| Crystal | Space group | System | Functional | Remark | Result | measured |
|---|---|---|---|---|---|---|
| NbTe₅ | Cmcm | (010) surface plane | the study of adsorption in HSE06 (starting from r2SCAN's structures) | - | E_ad of H using HSE06 0.78 eV | - |
| Mo₈NbY₇F₄₈ | P1̄ | - | r2SCAN+U | the magnetic order is undecided | maximum atomic magnetic moment μ_max 1.76 μB; magnetisation μ_0M 0.04 T; energy gain of the FM state over the most stable alternative spin configuration -2 meV per magnetic atom | - |
| As16S17 | P2 | - | HSE06 hybrid DFT | - | volume 33.7 A^3/atom | - |
| Sn₂Mn₃Cu₃Li₄O₁₆ | C2/m | - | r2SCAN meta-GGA | the magnetic order is undecided | net magnetization 0.29 Bohr magnetons per atom | - |
| VO | C2/m | - | r2SCAN meta-GGA | - | E_f -2.23 eV per atom | VO (NaCl type, Fm-3m): formation enthalpy = -431 kJ/mol, or -2.23 eV/atom |
| Al₄C₂SeS | I4̄ | - | HSE06 with spin-orbit coupling | - | HSE06 band gap including spin-orbit coupling 2.24 eV; spin-orbit split-off energy Δ_SO (HSE06) 0.123 eV; valence-band-edge spin splitting calculated with HSE06 0.000 meV; HSE06 linear spin-splitting constant α_VBM 0.00 eV Å; Rashba-like share of the spin pattern at the top of the valence band (HSE06 hybrid functional) 0.00 %; conduction-band-edge spin splitting calculated with HSE06 0.000 meV | - |
| GaInMgTe₄ | I4̄ | - | r2SCAN+rVV10 | - | crystal density 5.10 g cm⁻³; decomposition energy (negative if stable) -2 meV/atom; cohesive energy of the solid 3.07 eV per atom | - |
| triclinic CaSi₂O₅ | - | - | r2SCAN+U, scaled to measurement | - | Mn²⁺ emission energy (r2SCAN+U) 2.27 eV | - |
| WV₄Ti | C2/m | (011) surface plane | r2SCAN meta-GGA | - | specific surface energy 2.55 J m-2 | - |
| PbSc₂P | R3̄m | - | r2SCAN+rVV10 | - | net magnetization 0.00 Bohr magnetons per atom | - |
| Nd2RhGe3 | Pmm2 | - | r2SCAN+rVV10 | - | crystal density 7.78 g cm⁻³; decomposition energy (negative if stable) 61 meV/atom; electronic density of states at the Fermi level N(E_F) 0.40 per eV per atom | - |
| TiFe₃Na₃O₈ | P2/m | - | r2SCAN+U | - | maximum atomic magnetic moment μ_max 4.01 μB; magnetisation μ_0M 0.00 T; energy gain of the FM state over the most stable alternative spin configuration -5 meV per magnetic atom | - |
| CdCo2O4 | Fd-3m | - | r2SCAN+rVV10 | - | net magnetization 0.00 Bohr magnetons per atom | - |
| Fe₂ZrSiC | Cmcm | (111) surface plane | r2SCAN meta-GGA | - | specific surface energy 2.35 J m-2 | - |
| UCoGe | Pnma | (101) surface | r2SCAN meta-GGA | on (101), with the saddle 0.74 eV below the gas | r2SCAN activation energy for H₂O dissociation from the gas phase 0.00 eV | - |
| Pd3Se2 | R32 | (10-11) surface | r2SCAN meta-GGA | - | r²SCAN ΔE_ads(H) 0.21 eV; r²SCAN ΔE_ads(S) 0.05 eV; hydrogen adsorption energy minus sulfur adsorption energy with the r2SCAN meta-GGA functional 0.16 eV | - |
| Ag6GeO4(SeO4) | I41/amd | - | HSE06 hybrid DFT | - | computed direct band gap 0.72 eV; computed E_gap with SO coupling 0.72 eV | - |
| Sn₄Ni₃La₃ | I4̄3d | (100) surface plane, non-spin-polarized | r2SCAN meta-GGA | - | workfunction 3.20 eV | - |
| AlB2-type Zn₂Sc | - | - | r2SCAN meta-GGA | - | volume 17.1 A^3/atom | - |
| Pd₁₃Cr₃ | I4/mmm | - | r2SCAN meta-GGA | - | E_f -0.12 eV per atom | - |
| Ti₄GeN₂ | Cmcm | V_N× center, μ_N at the N-rich limit | r2SCAN meta-GGA | - | E_f 4.11 eV | - |
| Ir₂Ni | I4/mmm | - | r2SCAN meta-GGA | - | E_f 0.04 eV per atom | - |
| La2Rh2Au | P4/mbm | - | r2SCAN meta-GGA | - | volume 22.3 A^3/atom | - |
| HfGe₁₁N₁₆ | Pm | - | r2SCANh | - | computed band-gap energy 3.46 eV | - |
| Ga₂Co₃Gd | P6/mmm | (112̄1) surface plane | r2SCAN meta-GGA | - | specific surface energy 1.69 J m-2 | - |
| ZrCaO₃ | R3̄ | - | HSE06 hybrid DFT | - | computed direct band gap 6.56 eV | - |
| AlInZnTe₄ | I4̄ | (102) surface plane | r2SCAN+rVV10 | - | specific surface energy 0.54 J m-2 | - |
| La₃PBr₃ | I4₁32 | (110) surface plane | r2SCAN meta-GGA | - | specific surface energy 0.47 J m-2 | - |
| La2MgO2Se2 | P-4m2 | Ca on La's site | r2SCAN, against HSE06's band edges | - | depth of the deepest CTL from the closest band edge 0.55 eV; acceptor ionisation energy (E_A − E_V) 0.55 eV | - |
| Ti3AlN | P4/mbm | - | r2SCAN meta-GGA | - | r²SCAN ΔE_ads(H) -0.779 eV | - |
| L10 PdFe | - | V_Pd× center, μ_Pd at the Pd-rich limit | r2SCAN meta-GGA | - | E_f 2.07 eV | - |
| Sr4Ta3O10 | I4/mmm | - | r2SCAN+rVV10 | - | E_f -3.16 eV per atom | - |